PBEsol run on Zr3CrAl3Si2 (space group P-62m) finished: stiffness matrix element C13 = 99.13 GPa, stiffness matrix element C33 = 219.2 GPa, stiffness matrix element C44 = 109.7 GPa, maximum local spin moment = 1.161 Bohr magnetons, Poisson's ratio from the Hill-averaged bulk and shear moduli = 0.252, polycrystalline longitudinal elastic wave velocity vl = 6.865 km/s